Simulation summary

crystal; symmetry; system; method; result
LaCo2B2; I4/mmm, no. 139; +1% uniaxial strain parallel to [001]; PBEsol; mean atomic volume 12.9 Å³/atom
tetragonal strontium dicarbide; -; +2% uniaxial strain parallel to [110]; CHGNet 0.3.0 (machine-learned potential); "strain-induced change in total energy 0.846 meV atom⁻¹; uniaxial stress σ (positive in tension) 0.672 GPa"
NiCoSi2; P4/mmm, no. 123; -; r2SCAN; "density of states within about 0.2 eV of the Fermi energy 0.492 states/eV per atom; mean carrier speed at the Fermi energy 4.013 10⁵ m/s"
GaAl2AsSb2; Cm, no. 8; -; PBEsol; "lowest optical phonon frequency at Γ (imaginary shown as negative) 59.18 1/cm; average lattice thermal conductivity at 300 K 24.07 W m⁻¹ K⁻¹; average κL at 300 K (isotopically pure) 24.45 W m⁻¹ K⁻¹"